Simulation summary

m-HfO2, -1.5% biaxial strain in the (001) plane by DFT-PBEsol → static dielectric constant 16.9; vs observed: unstrained HfO2 (monoclinic, P21/c): static permittivity 17
tetragonal RbMgAgTe2 [I-4m2, #119] by DFT-PBEsol → static dielectric constant 11.5
orthorhombic Y3In2N5 [Immm, #71] by DFT-PBEsol (remark: doubtful) → static dielectric constant 53.2
YAlCO [P63mc] by DFT-PBEsol → static dielectric constant 18.6